| formula | system | functional | remark | result |
|---|---|---|---|---|
| trifluoroacetylacetone (enol) adsorbed on α-quartz SiO2(0001) with 9.7 geminal silanols per nm² | coverage 0.70 per nm², intact | r²SCAN+rVV10 | - | deformation energy of the surface 0.24 eV; deformation energy of the adsorbate 0.02 eV; interaction energy of the deformed adsorbate and surface -0.93 eV; nonlocal dispersion term of the adsorption energy -0.34 eV |
| CH2F2 adsorbed on fluorinated α-Al2O3(0001), with 15.3 bridging F per nm² | coverage 0.73 per nm², intact | r²SCAN+rVV10 | - | deformation energy of the surface 0.00 eV; deformation energy of the adsorbate 0.00 eV; interaction energy of the deformed adsorbate and surface -0.21 eV; nonlocal dispersion term of the adsorption energy -0.13 eV; zero-point energy change on adsorption 0.02 eV; highest harmonic wavenumber of the adsorbate 3113 cm-1 |
| PH3 adsorbed on Si(100)-(2×1), with one H on each dimer atom | coverage 0.85 per nm², intact | r²SCAN+rVV10 | - | deformation energy of the surface 0.01 eV; deformation energy of the adsorbate 0.00 eV; interaction energy of the deformed adsorbate and surface -0.21 eV; nonlocal dispersion term of the adsorption energy -0.15 eV; zero-point energy change on adsorption 0.04 eV; highest harmonic wavenumber of the adsorbate 2406 cm-1 |
| HI adsorbed on the fluorinated m-HfO₂(1̄11) surface with a surface F density of 18.3 nm⁻² | coverage 0.76 per nm², intact | r²SCAN+rVV10 | the surface is metastable, as it has a lower form; a bond of the surface opens | deformation energy of the surface 0.18 eV; deformation energy of the adsorbate 0.00 eV; interaction energy of the deformed adsorbate and surface -0.57 eV; nonlocal dispersion term of the adsorption energy -0.22 eV; zero-point energy change on adsorption 0.04 eV; highest harmonic wavenumber of the adsorbate 2291 cm-1 |
| SiHMe3 adsorbed on bare anatase TiO2(101) | coverage 0.86 per nm², intact | r²SCAN+rVV10 | - | deformation energy of the surface 0.06 eV; deformation energy of the adsorbate 0.04 eV; interaction energy of the deformed adsorbate and surface -0.82 eV; nonlocal dispersion term of the adsorption energy -0.31 eV |
| GaEt3 adsorbed on β-Si3N4(0001) with 6.0 NH2 and 6.0 NH per nm² | coverage 0.67 per nm², intact | r²SCAN+rVV10 | - | deformation energy of the surface 0.32 eV; deformation energy of the adsorbate 0.35 eV; interaction energy of the deformed adsorbate and surface -1.88 eV; nonlocal dispersion term of the adsorption energy -0.47 eV |
| acetone adsorbed on TiN(111), with a full layer of NH in the places of the next N | coverage 1.08 per nm², intact | r²SCAN+rVV10 | an idealized termination | deformation energy of the surface 0.05 eV; deformation energy of the adsorbate 0.02 eV; interaction energy of the deformed adsorbate and surface -0.50 eV; nonlocal dispersion term of the adsorption energy -0.28 eV |